Within MACE-MPA-0 (machine-learned potential), Co6Nb5Ta2 (space group R-3m) is found to have a G_VRH of 73.42 GPa, an isotropic Young's modulus in the Voigt–Reuss–Hill (VRH) scheme of 197.0 GPa, an elastic modulus C11 of 313.8 GPa, an elastic modulus C12 of 140.6 GPa, an elastic modulus C13 of 153.1 GPa and an elastic modulus C33 of 348.4 GPa.
Within EAM (force field), AlAg4Cu4 (space group Cm) is found to have a G_VRH of 34.29 GPa, an isotropic Young's modulus in the Voigt–Reuss–Hill (VRH) scheme of 93.81 GPa, a maximum zone-centre phonon frequency ω_max of the modelled cell of 251.9 cm⁻¹, a polycrystalline Poisson's ratio ν (Hill average) of 0.368, a vL (polycrystal) of 4.337 km s⁻¹ and a shear sound speed (polycrystalline) of 1.982 km s⁻¹.
Within PET-OMAD-S (machine-learned potential), CuAg3 (space group P-6m2) is found to have a G_VRH of 32.01 GPa, an isotropic Young's modulus in the Voigt–Reuss–Hill (VRH) scheme of 88.23 GPa, an elastic modulus C11 of 167.1 GPa, an elastic modulus C12 of 111.0 GPa, an elastic modulus C13 of 84.90 GPa and an elastic modulus C33 of 191.4 GPa.
SnGa2CaO6 (space group R-3) was studied in GGA-PBEsol, where its G_VRH equals 59.48 GPa, its isotropic Young's modulus in the Voigt–Reuss–Hill (VRH) scheme equals 152.1 GPa, its elastic modulus C11 equals 279.8 GPa, its elastic modulus C12 equals 102.3 GPa, its elastic modulus C13 equals 48.12 GPa and its elastic modulus C33 equals 145.3 GPa.
Within PET-OMAD-S (machine-learned potential), IrPTe (space group P213) is found to have a G_VRH of 97.40 GPa, an isotropic Young's modulus in the Voigt–Reuss–Hill (VRH) scheme of 243.0 GPa, an elastic modulus C11 of 321.2 GPa, an elastic modulus C12 of 79.63 GPa, an elastic modulus C44 of 84.32 GPa and a polycrystalline Poisson's ratio ν (Hill average) of 0.247.
Within PET-MAD-S 1.6 (machine-learned potential), Hg4Pb4Se7S (space group P3m1) is found to have a G_VRH of 12.08 GPa, an isotropic Young's modulus in the Voigt–Reuss–Hill (VRH) scheme of 32.83 GPa, an elastic modulus C11 of 60.04 GPa, an elastic modulus C12 of 28.97 GPa, an elastic modulus C13 of 27.94 GPa and an elastic modulus C33 of 59.70 GPa.
ordered InSe0.5S0.5 (space group P2/m) was studied in PET-OMAD-S (machine-learned potential), where its G_VRH equals 17.96 GPa, its isotropic Young's modulus in the Voigt–Reuss–Hill (VRH) scheme equals 44.98 GPa, its polycrystalline Poisson's ratio ν (Hill average) equals 0.252, its vL (polycrystal) equals 3.053 km s⁻¹, its shear sound speed (polycrystalline) equals 1.758 km s⁻¹ and its θD from the mean sound velocity equals 200.6 K.
Within MACE-MPA-0 (machine-learned potential), GaAl5FeY2 (space group I4mm) is found to have a G_VRH of 52.88 GPa, an isotropic Young's modulus in the Voigt–Reuss–Hill (VRH) scheme of 130.3 GPa, a maximum zone-centre phonon frequency ω_max of the modelled cell of 348.4 cm⁻¹, a mixing energy relative to Y2FeGa6 and Y2FeAl6 in the Fm-3m structure of 2.339 meV atom⁻¹ and a polycrystalline Poisson's ratio ν (Hill average) of 0.232.
InNi4Sb (space group Cmcm) was studied in MACE-MPA-0 (machine-learned potential), where its G_VRH equals 59.17 GPa, its isotropic Young's modulus in the Voigt–Reuss–Hill (VRH) scheme equals 154.4 GPa, its polycrystalline Poisson's ratio ν (Hill average) equals 0.305, its vL (polycrystal) equals 4.836 km s⁻¹, its shear sound speed (polycrystalline) equals 2.563 km s⁻¹ and its θD from the mean sound velocity equals 349.9 K.
Within EAM (force field), AuNi2Ta (space group Fmmm) is found to have a G_VRH of 27.11 GPa, an isotropic Young's modulus in the Voigt–Reuss–Hill (VRH) scheme of 76.91 GPa, an elastic modulus C11 of 162.6 GPa, an elastic modulus C12 of 154.8 GPa, an elastic modulus C13 of 168.9 GPa and an elastic modulus C33 of 188.2 GPa.
Within PET-OMAD-S (machine-learned potential), Al4Cu2Ti (space group R3m) is found to have a G_VRH of 41.22 GPa, an isotropic Young's modulus in the Voigt–Reuss–Hill (VRH) scheme of 108.7 GPa, an elastic modulus C11 of 147.1 GPa, an elastic modulus C12 of 69.79 GPa, an elastic modulus C13 of 69.14 GPa and an elastic modulus C33 of 193.7 GPa.
CoNi4Ag3 (space group Cmmm) was studied in PET-OMat-S (machine-learned potential), where its G_VRH equals 51.02 GPa, its isotropic Young's modulus in the Voigt–Reuss–Hill (VRH) scheme equals 136.8 GPa, its maximum zone-centre phonon frequency ω_max of the modelled cell equals 242.2 cm⁻¹, its polycrystalline Poisson's ratio ν (Hill average) equals 0.340, its vL (polycrystal) equals 4.683 km s⁻¹ and its shear sound speed (polycrystalline) equals 2.304 km s⁻¹.
Within SevenNet-l3i5+D3(BJ) (machine-learned potential), Zr4SO3H4Br4 (space group R3m) is found to have a G_VRH of 18.05 GPa, an isotropic Young's modulus in the Voigt–Reuss–Hill (VRH) scheme of 46.33 GPa, an elastic modulus C11 of 175.5 GPa, an elastic modulus C12 of 91.11 GPa, an elastic modulus C13 of 1.23 GPa and an elastic modulus C33 of 11.01 GPa.
GaIn3Cu2Te8 (space group F222) was studied in MACE-MPA-0 (machine-learned potential) (remark: doubtful: it relaxed to a cell whose proportions differ from the given one's by over 8%), where its G_VRH equals 11.59 GPa, its isotropic Young's modulus in the Voigt–Reuss–Hill (VRH) scheme equals 30.26 GPa, its maximum zone-centre phonon frequency ω_max of the modelled cell equals 185.0 cm⁻¹, its mixing energy relative to CuGa2Te4 and CuIn2Te4 in the P-42m structure equals 2.855 meV atom⁻¹, its polycrystalline Poisson's ratio ν (Hill average) equals 0.305 and its vL (polycrystal) equals 2.712 km s⁻¹.
Within MACE-MPA-0+D3(BJ) (machine-learned potential), Al4ZnAs4Se (space group R3m) is found to have a G_VRH of 33.96 GPa, an isotropic Young's modulus in the Voigt–Reuss–Hill (VRH) scheme of 89.75 GPa, an elastic modulus C11 of 137.5 GPa, an elastic modulus C12 of 61.77 GPa, an elastic modulus C13 of 51.45 GPa and an elastic modulus C33 of 148.9 GPa.
Within PET-OMat-S (machine-learned potential), Ga3PdIr2 (space group P4/mmm) is found to have a G_VRH of 53.58 GPa, an isotropic Young's modulus in the Voigt–Reuss–Hill (VRH) scheme of 146.0 GPa, an elastic modulus C11 of 289.0 GPa, an elastic modulus C12 of 102.3 GPa, an elastic modulus C13 of 152.3 GPa and an elastic modulus C33 of 204.4 GPa.